Computed values

Crystal, Space group, Functional, Remark, net magnetization [μB per atom]
FeGe2Nd, "P2_1/m, no. 11", LDA, 4f moments left out, 0.00
In2La5Rh, "I4/mcm, no. 140", r2SCAN+rVV10, -, 0.17
Sb3SeTe2, "P-3m1, no. 164", vdW-DF-cx, -, 0.00
Se4SnZn2, "I-4, no. 82", r2SCAN, -, 0.00